adsorbed [Al(N(CH$_{3}$)$_{2}$)2(acac)] on the aluminum/nickel-terminated (110) surface of NiAl, acac: acetylacetonate by detailed balance with unit sticking on optB88-vdW//rev-vdW-DF2 (remark: the same calculation in rev-vdW-DF2 missed its lab check on binding energies) => log10 of the desorption rate constant in s⁻¹ (200 °C) -2.3, log10 of the desorption rate constant in s⁻¹ (300 °C) 1.6, log10 of the desorption rate constant in s⁻¹ (400 °C) 4.4
CH$_{3}$CH(CH$_{3}$)OH surface species on C54-TiSi$_{2}$(131) with Si and Ti in the outermost layer (axis lengths a < b < c) by detailed balance with unit sticking on rev-vdW-DF2 (remark: this method missed its lab check on binding energies) => log10 of the desorption rate constant in s⁻¹ (200 °C) 1.4, log10 of the desorption rate constant in s⁻¹ (300 °C) 4.0, log10 of the desorption rate constant in s⁻¹ (400 °C) 5.7
Mo(CO)6/Mo3Si(110) (Si-terminated) by detailed balance with unit sticking on rev-vdW-DF2 (remark: this method missed its lab check on binding energies) => log10 of the desorption rate constant in s⁻¹ (200 °C) 13.0, log10 of the desorption rate constant in s⁻¹ (300 °C) 13.5, log10 of the desorption rate constant in s⁻¹ (400 °C) 13.9
MoOBr3 adsorbed on Mo(321) by detailed balance with unit sticking on RPBE//rev-vdW-DF2 (remark: the same calculation in rev-vdW-DF2 missed its lab check on binding energies; some starts fell apart, so it may be short-lived) => log10 of the desorption rate constant in s⁻¹ (200 °C) -30.2, log10 of the desorption rate constant in s⁻¹ (300 °C) -21.6, log10 of the desorption rate constant in s⁻¹ (400 °C) -15.6
CO/Ir(111) by detailed balance with unit sticking on RPBE//rev-vdW-DF2 (remark: the same calculation in rev-vdW-DF2 missed its lab check on binding energies) => log10 of the desorption rate constant in s⁻¹ (200 °C) -2.5, log10 of the desorption rate constant in s⁻¹ (300 °C) 0.7, log10 of the desorption rate constant in s⁻¹ (400 °C) 2.9
CH4 adsorbed on Si-terminated Mo5Si3(110) by detailed balance with unit sticking on optB88-vdW//rev-vdW-DF2 (remark: the same calculation in rev-vdW-DF2 missed its lab check on binding energies) => log10 of the desorption rate constant in s⁻¹ (200 °C) 10.7, log10 of the desorption rate constant in s⁻¹ (300 °C) 10.9, log10 of the desorption rate constant in s⁻¹ (400 °C) 10.9
AlF$_{2}$I adsorbed on the Al/Ir termination of IrAl(110) by detailed balance with unit sticking on rev-vdW-DF2 (remark: this method missed its lab check on binding energies; a pose with a barely broken bond is lower; some starts fell apart, so it may be short-lived) => log10 of the desorption rate constant in s⁻¹ (200 °C) -9.8, log10 of the desorption rate constant in s⁻¹ (300 °C) -5.1, log10 of the desorption rate constant in s⁻¹ (400 °C) -1.9
HCHO adsorbed on Si-terminated ZrSi2(021) (axes c < a < b) by detailed balance with unit sticking on optB88-vdW//rev-vdW-DF2 (remark: the same calculation in rev-vdW-DF2 missed its lab check on binding energies) => log10 of the desorption rate constant in s⁻¹ (200 °C) -2.4, log10 of the desorption rate constant in s⁻¹ (300 °C) 0.9, log10 of the desorption rate constant in s⁻¹ (400 °C) 3.3